Computed values

We ran HSE06 hybrid DFT on a random alloy of Sn0.37Hf0.63Se2 (P-3m1) and found that its calculated fundamental gap including spin–orbit effects is 0.75 eV.
We ran r2SCAN meta-GGA on LaZr2F11 (Ibam) and found that its calculated bandgap energy is 6.72 eV.